Simulation summary

According to DFT-PBEsol, Ni2As (Fm-3m) has a minimum optical phonon frequency ω_min at the Γ point (imaginary modes negative) of 206.0 1/cm.

According to EAM (force field), Ni2Ti (Fd-3m) has a largest normal-mode wavenumber at the simulation cell's Brillouin-zone center of 404.4 1/cm.